Calculated properties

1. LaPtGa3 (I4mm, tetragonal), (100)-oriented surface, 8.7 Å film: HSE mean density of states in a window of roughly ±0.2 eV centred on EF 0.485 states/eV per atom
2. HfZr2Se3Te3, arsenic-for-tellurium substitution (site 3 of 3) in a sheet, 1 in 9: GGA-PBEsol mean density of states in a window of roughly ±0.4 eV centred on EF 0.215 states/eV per atom
3. Nb3SBr7 (P3m1), sheet, 1 layer: optB88-vdW (remark: doubtful) E_vac − E_VBM 6.10 eV
4. Zr3TiS4Se4 (Cm): GW (G0W0 from PBEsol) calculated E_gap 1.03 eV
5. beta-PbO2 (P42/mnm, tetragonal), rhodium-for-lead substitution, 1 in 8: r²SCAN largest on-site spin moment 0.624 Bohr magnetons
6. MgSO4 (I41/amd, tetragonal), (100)-oriented surface, 9.9 Å film: GGA-PBEsol E_vac − E_CBM 2.47 eV
7. V2MoTe6 (C2/m, monoclinic): r²SCAN+D3(BJ) mean density of states in a window of roughly ±0.2 eV centred on EF 0.345 states/eV per atom
8. Ti3Ta2NbRu6 (I4/mmm, tetragonal), neutral vacant ruthenium site (next to 2 Nb, 2 Ta and 4 Ti), 24-atom cell, from the pure elements: r²SCAN-L (remark: doubtful: it includes the strain energy of another functional's geometry) formation enthalpy 1.50 eV
9. SnGe2N4 (I-42d), In substituting for Sn, 1 in 4: HSE calculated widest band gap in the vicinity of the Fermi level 2.041 eV, calculated energy gap between occupied and unoccupied states 0.000 eV, net spin magnetization integrated over the cell 1 Bohr magnetons, largest on-site spin moment 0.089 Bohr magnetons
10. ZrTa4C5 (I4/mmm, tetragonal), neutral vacant zirconium site, 50-atom cell, from the pure elements: r²SCAN+SOC formation enthalpy 5.63 eV
11. W3TaNb2Pt6 (C2/m, monoclinic): v2-sregTM mean density of states in a window of roughly ±0.4 eV centred on EF 0.666 states/eV per atom
12. HfRuNiSi2 (I-4m2, tetragonal), neutral hafnium-on-ruthenium antisite, 25-atom cell: BLYP mean density of states in a window of roughly ±0.4 eV centred on EF 0.499 states/eV per atom